Computed values

Crystal; Space group; Case; Method; Remark; γ_surf [J m⁻²]; experiment
rock-salt zirconium monocarbide (110) surface; -; 6.7 Å thick; optB86b-vdW; doubtful: it includes the strain energy of another functional's geometry; 3.48; ZrC (Fm-3m): mean surface energy = 0.9 J/m²
ZnTe; F-43m; (110) surface, 4.4 Å film; DFT (PBE); -; 0.19; surface energy = 0.56 J/m² ((110) face, fracture energy, fracture experiments)
HfZr2NbN4 (11-20) surface; P-6m2, #187; 4.6 Å thick; DFT (PBE); doubtful: it includes the strain energy of another functional's geometry; 2.55; -
Au3AgIn; P3m1; (11-20) surface, 9.2 Å film; PET-OMat-S (machine-learned potential); -; 0.60; -
karrooite (MgTi2O5); Cmcm; (001) surface, 15.2 Å film; DFT (PBE); -; 1.06; -
Sc2S2Se; I-4m2; (100) surface, 3.8 Å film; r²SCAN+D3(BJ); doubtful: it includes the strain energy of another functional's geometry; 0.66; -
B2 TiZn (110) surface; Pm-3m, #221; 4.4 Å thick; MACE-MPA-0 (machine-learned potential); -; 1.46; -
VWCo2Si2 (010) surface; Pmc21, #26; 20.4 Å thick; DFT (r2SCAN); doubtful: it includes the strain energy of another functional's geometry; 3.14; -
NiMn; R-3m; (10-10) surface, 4.9 Å film; DFT (PBEsol); doubtful; 3.14; -
CsCNS; Pnma; (100) surface, 11.9 Å film; DFT (r2SCAN); -; 0.14; -
Fe3CoPtNi; P3m1; (11-20) surface, 7.9 Å film; revPBE; doubtful: it includes the strain energy of another functional's geometry; 2.06; -
Li2AgP (0001) surface; P63/mmc, #194; 11.4 Å thick; PET-OMat-S (machine-learned potential); -; 0.44; -
Ga2NAs (11-20) surface; R3m, #160; 5.5 Å thick; DFT (PBE); -; 0.39; -
quartz-type germanium oxide (0001) surface; -; 9.6 Å thick; rigid-ion Morse (force field); -; 1.22; -
RuCoPtNi (110) surface; P4mm, #99; 3.7 Å thick; DFT (PBEsol); -; 2.69; -
InGa2Al2As5 (11-20) surface; R3m, #160; 8.2 Å thick; DFT (PBE); -; 0.55; -
In4AlAs5; Cm; (010) surface, 4.3 Å film; DFT (r2SCAN); doubtful: it includes the strain energy of another functional's geometry; 0.50; -
HfZr2Ti3N6 (100) surface; C2/m, #12; 9.3 Å thick; SevenNet-0 (machine-learned potential); -; 2.18; -
vacancy-ordered double perovskite cesium hexachlorotungstate(IV); Fm-3m, #225; (110)-oriented surface, 10.7 Å thick; DFT (PBEsol); -; 0.11; -
RbNaF2 (110) surface; P4/mmm, #123; 10.6 Å thick; DFT (PBEsol); -; 0.03; -
barium metagermanate (001) surface; P212121, #19; 6.4 Å thick; DFT (PBEsol); -; 0.38; -
anatase HfO2; I41/amd; (001) surface, 13.2 Å film; DFT (PBEsol); doubtful: it includes the strain energy of another functional's geometry; 1.40; -
Si2CGe; R3m; (11-20) surface, 6.8 Å film; DFT (PBEsol); doubtful: it includes the strain energy of another functional's geometry; 0.75; -
MnP-type nickel monosilicide (110) surface; -; 8.4 Å thick; MACE-MPA-0 (machine-learned potential); -; 1.86; -